First-principles data

optB88-vdW//rev-vdW-DF2 run on reaction SiH4* → SiH3* + H* on Ni/Si-terminated NiSi(111) precovered with 1.3 (Cp) per nm², slab area 1.54 × 10⁻¹⁴ cm² per cell (remark: not checked against measurements; an adsorbed state may be short-lived) finished: ΔrE for separately adsorbed species = -1.27 eV
DFT (r2SCAN) run on non-crystalline In–Ga–Zn oxide with [In]:[Ga]:[Zn] = 1:3:2, O atom (bonded to 1 In, 1 Ga and 1 Zn; 2.78 Å from the defect) at an O vacancy holding two H (charge 0; as two H on metals; the missing O was bonded to 2 Ga and 1 Zn; nearest metals Ga at 1.9 Å, Ga at 2.0 Å, Zn at 2.2 Å, Ga at 3.1 Å and Ga at 3.2 Å) (remark: such values missed their lab check; a learned potential made the glass) finished: ¹⁷O NMR quadrupolar coupling parameter C_Q = 4.67 MHz, asymmetry parameter of the nuclear quadrupole interaction = 0.75
ωB97M-V/C-PCM//B3LYP-D4 run on aqueous cleavage of the Si-H bond of SiH-H on an edge of a ten-atom cage cut from silicon and capped with H, as on a (100) face (a cluster model of silicon) by HF, 3 extra explicit H2O, [etchant] = 1 M, associative pathway (remark: this method missed its lab check) finished: Gibbs free energy of association of the separated reactants into the reactant complex at 25 °C = 37.8 kJ/mol, ΔGIM relative to the sum of the isolated reactants (adduct intermediate, T = 25 °C) = 97.6 kJ/mol, Gibbs energy change from the separated reactants to transition state 2 (Si–H bond scission accompanied by hydrogen transfer) at 25 °C = 92.4 kJ/mol, Gibbs free energy of the product complex relative to the separated reactants at 25 °C = -18.1 kJ/mol
ωB97M-V/SMD//B3LYP-D4 run on peracetic acid oxidation of the Si-H bond of Si(OH)F2-H in water, 1 M etchant, +3 explicit H2O, multi-step oxidation (remark: this method missed its lab check) finished: relative electronic energy of intermediate 3 (adduct, separated reactants as zero) = -40.9 kJ/mol, relative electronic energy of the product complex (separated reactants set to zero) = -500.0 kJ/mol
LAK ΔSCF on r2SCAN geometries run on amorphous Ga-Zn oxide (Ga:Zn = 1:2), O atom (of those within 4 Å) whose 1s level changes most at an O vacancy (charge 0) (remark: not checked against measurements; a learned potential made the glass; some sites include a lasting rearrangement of the glass) finished: mean shift in O 1s core-electron binding energy (ΔCEBE) across 7 sites, measured from the oxygen average in the defect-free film = -0.03 eV, O 1s core-level binding energy shift relative to the O average in the defect-free film (minimum over 7 sites) = -0.96 eV, XPS binding-energy shift of O 1s from the oxygen average in the defect-free film (highest value among 7 sites) = 1.10 eV, 1σ spread of the O 1s core-level binding-energy shift over 7 sites = 0.72 eV
detailed balance with unit sticking on optB88-vdW//rev-vdW-DF2 run on Al(N(CH3)2)Cl2 adsorbed on Al-terminated Al3Ta(110) (remark: the same calculation in rev-vdW-DF2 missed its lab check on binding energies) finished: log10 of the desorption rate constant in s⁻¹ at 200 °C = -10.1, log10 of the desorption rate constant in s⁻¹ at 300 °C = -5.2, log10 of the desorption rate constant in s⁻¹ at 400 °C = -1.7
CCSD(T)//ωB97X-D3(BJ) run on gaseous TiFCl3, name: trichlorofluorotitanium (remark: not checked against measurements) finished: adiabatic ionisation potential (AIP) = 11.55 eV, electron affinity (vertical) = 2.00 eV
r2SCAN+rVV10 run on a shorted capacitor of wurtzite Al0.67Sc0.33N (0001) between W(110) electrodes, 8 cation planes thick, ordered alloy with zigzag chains of the rarer cation, bcc W strained to fit the film, abrupt single-domain model (remark: not checked against measurements) finished: P⊥(mid-film)/P⊥(bulk) = 103 %